Fe₂NaSb₂ in I4/mmm, +0.8% strain applied along the [100] axis
functional: PBEsol
electronic density of states near the Fermi level (within about 0.2 eV): 0.494 states/eV per atom
spin polarization near the Fermi level: 4.07 %
maximum local spin moment: 2.057 μB
elastic strain energy: 0.040 meV/atom
uniaxial stress (+ tensile, − compressive): 0.122 GPa

MnIrFe₄Si₂ in P-4m2
functional: PET-OMat-S (machine-learned potential)
average volume per atom: 12 Å³ per atom

Sn₃HfO₈ in P2, P = 12 GPa
functional: r2SCAN
calculated band gap: 3.6 eV

Ne in Im-3m
functional: HSE06+D3
me*: 0.77 mₑ
lab value: Ne (solid, Fm-3m): electron mass = 0.5 m_e (from Wannier series of Xe impurity, impurity exciton spectra)